Computed values

With DFT (r2SCAN), we obtain for CsCl-type neptunium arsenide a net magnetic moment μ of 2.0 μB per atom.
Calculations on Ti2Ag3AuGa2 (P4mm, #99) with hybrid DFT (HSE06) yield a net magnetic moment μ of 0.3 μB per atom.
With DFT (r2SCAN), we obtain for Fe5CoPdPt3 (Pmm2, #25) a net magnetic moment μ of 1.9 μB per atom.
With DFT-PBEsol, we obtain for a (0001)-oriented surface of Tb2O3 (terbium(III) oxide) (P-3m1, #164) (17.3 Å thick film) a net magnetic moment μ of 2.4 μB per atom.
Calculations on Ca2MnN3 (P-1, #2) with DFT-PBEsol yield a net magnetic moment μ of 0.0 μB per atom.
Calculations on a 2D sheet of Mn2GeBr6 (C2/m, #12) (1L nanosheet) with rVV10 yield a net magnetic moment μ of 1.1 μB per atom.
With DFT-PBEsol, we obtain for a (010)-oriented surface of USi (uranium monosilicide) (Pnma, #62) (5.2 Å thick film) a net magnetic moment μ of 0.8 μB per atom.
Calculations on IrCo (P-6m2) with PBEsol+SOC yield a net magnetic moment μ of 0.9 μB per atom.
With DFT (r2SCAN), we obtain for U2Co2Sn (100) (P4/mbm, #127) (7.2 Å thick film) (remark: doubtful) a net magnetic moment μ of 0.7 μB per atom.
With DFT (LDA), we obtain for a (100)-oriented film of BaRhPdSb2 (slab thickness of about 9 Å, indexed in the ordered cell, Rh atoms nearest the surface replaced with Co) a net magnetic moment μ of 0.1 μB per atom.
Calculations on Cr5Fe3 (010) (Cmmm, #65) (5.9 Å thick film) with DFT (r2SCAN) (remark: doubtful) yield a net magnetic moment μ of 1.2 μB per atom.
Calculations on V6GaNi (Pm-3) with DFT (r2SCAN) yield a net magnetic moment μ of 0.4 μB per atom.